We ran r2SCAN on the substitutional Mn-P pair (both on Cu sites) in copper (Cu) in Fm-3m, no. 225 (108-site supercell, pair separation 4.41 Å, lattice-site separation 4.37 Å, 2 common host neighbors) and found that its magnetic moment on the Mn atom is 3.92 Bohr magnetons and its magnetic moment on the P atom is 0.00 Bohr magnetons.
We ran PBEsol on the Mn impurity on the (0001) surface of elemental ruthenium (Ru) in P63/mmc, no. 194 (unreconstructed vicinal (01-19), alternating A/B steps, avg. terrace width 10.5 Å, substitution site: edge Ru of close-packed A step (square microfacet), 1 Mn/8.1 Å of step) and found that its magnetic moment on the Mn atom is 3.3 Bohr magnetons.
We ran PBEsol on r2SCAN geometries on Mn_i diffusion in AlTa2C in P63/mmc, no. 194 and found that its magnetic moment of Mn at the transition state is 2.07 Bohr magnetons.
We ran optB86b-vdW on r2SCAN geometries on Mn_i diffusion in molybdenum monophosphide (MoP) in P-6m2, no. 187 and found that its magnetic moment of Mn in the lowest-energy state is 0.73 Bohr magnetons.